{"compound": "Be4CdTe5", "space_group": "I-4m2", "method": "r2SCAN+rVV10", "formation energy per atom [eV per atom]": -0.4}
{"compound": "Hf5O2N5", "space_group": "C2/m", "method": "r2SCAN meta-GGA", "average volume per atom [Å³ per atom]": 12}
{"compound": "KSiON", "space_group": "Cmce", "method": "r2SCAN meta-GGA", "compression modulus [GPa]": 53}
{"compound": "Zn3Rh2Ca", "space_group": "P6/mmm", "system": "(10-10)-oriented surface", "method": "DFT (PBEsol)", "γ_surf [J m⁻²]": 1.4}
{"compound": "IrGa24In7O48", "space_group": "P1", "system": "(11-1)-oriented surface", "method": "r2SCAN meta-GGA", "γ_surf [J m⁻²]": 0.7}
{"compound": "AlRuFeV", "space_group": "F-43m", "method": "r2SCAN meta-GGA", "formation energy per atom [eV per atom]": -0.5}
{"compound": "Cu2Ca4Te3", "space_group": "P-3m1", "method": "DFT (PBEsol)", "average volume per atom [Å³ per atom]": 27}
{"compound": "ReTa3", "space_group": "Immm", "method": "r2SCAN meta-GGA", "elastic shear modulus [GPa]": 97, "E-modulus [GPa]": 257}
{"compound": "Ge2AsTe3", "space_group": "Immm", "system": "(110) surface", "method": "r2SCAN+rVV10", "γ_surf [J m⁻²]": 0.2}
{"compound": "Ga2SbAs", "space_group": "Pna2_1", "system": "(100)-oriented surface", "method": "the study of adsorption in HSE06 (starting from r2SCAN+rVV10's structures)", "HSE06 ΔE_ads(O) [eV]": 1.19, "HSE06 ΔE_ads(S) [eV]": -0.04, "ΔΔE_ads(O − S) from HSE06 hybrid DFT [eV]": 1.23}
{"compound": "Ca4NaB3N6", "space_group": "R-3m", "method": "DD-r2SCANH", "theoretical bandgap energy [eV]": 4.4}
{"compound": "Hg2OCl2", "space_group": "P21/c", "method": "r2SCAN+D4", "mass per unit volume [g/cm3]": 7.28, "energy relative to the most stable decomposition products [meV per atom]": 41}